Simulation summary

formula; space group; case; method; IP [eV]
Zr2ON2; Fddd, No. 70; (100)-oriented surface; r2SCAN; 4.3
CuBe3AlO5; P3m1, No. 156; (11-20)-oriented surface; r2SCAN; 4.6
Ba6ScAl4IrO15; Pc, No. 7; (010)-oriented surface; r2SCAN; 4.4
strontium aluminate; Pnma, No. 62; (100)-oriented surface; r2SCAN; 3.0
alpha-bismuth niobate; -; (010)-oriented surface; r2SCAN; 5.6
Ba6NiBi2; Amm2, No. 38; (010)-oriented surface; r2SCAN; 2.1
CuMgSi3N5; Cc; (010) surface; r²SCAN+rVV10; 3.1
thorium disulfide; P63/mmc, No. 194; (0001)-oriented surface; r²SCAN+rVV10; 7.0
ZnBeTe2; R3m, No. 160; (11-20)-oriented surface; r²SCAN+rVV10; 5.4
Ca4V2O9; P-1, No. 2; (10-1)-oriented surface; r²SCAN+U; 6.4
O3-NaScO2; R-3m; (10-14) surface; r2SCAN; 5.0
In3GaN4; Pmn21; (210) surface; r²SCAN+rVV10; 5.4
copper metaphosphate; P2/c, No. 13; (100)-oriented surface; r²SCAN+U+rVV10; 8.1
Cd3Sb2O6; P-1; (100) surface; r2SCAN; 5.3
ordered Mg0.25Cd0.5Zn0.25Te; P-4m2, No. 115; (114)-oriented surface; r2SCAN; 5.6
AcVO4; I41/amd, No. 141; (100)-oriented surface; r2SCAN; 7.0